{"compound": "barium vanadium fluoride (BaV2F7)", "space_group": "P2_1/c", "method": "hybrid DFT (HSE06)", "calculated band gap [eV]": 1.00}
{"compound": "Ca-Ir-Zn compound Ca8Ir2Zn", "space_group": "Cm", "method": "DFT (r2SCAN)", "field gradient Vzz (Zn) [×10²¹ V/m²]": -2.68, "field gradient's asymmetry (Zn)": 0.65, "quadrupole coupling size (Zn) [MHz]": 7.90, "highest NQR line (Zn) [MHz]": 2.22}